With PBEsol on HSE06 geometries, we obtain for C at an interstitial site (C_i) in monoclinic ZrO2 (charge +3, spin 1/2, about C1 symmetry, nucleus: Zr with 7 O at 2.03 to 2.25 Å and 1 C at 2.65 Å, 2.65 Å from the atom with the most spin) (remark: this charge is never the stable one; the sign means little, as η is near 1) a ⁹¹Zr quadrupole coupling constant CQ of -35.3 MHz.